First-principles data

crystal & space group & theory & result \\
\hline
Ge3In2S6 & R3m & rVV10 & density of states N(E) averaged over approximately E$_{F}$ ± 0.4 eV 0.204 states/eV per atom; Voigt–Reuss–Hill shear modulus 18.68 GPa; modulus of elasticity (Hill average) 48.48 GPa; C$_{11}$ 91.55 GPa; C$_{12}$ 38.48 GPa; C$_{13}$ 24.86 GPa \\
MgHfCuIn & Imm2 & DFT (PBEsol) & density of states N(E) averaged over approximately E$_{F}$ ± 0.4 eV 0.382 states/eV per atom; highest Γ-point phonon frequency of the simulation cell 254.1 cm⁻¹ \\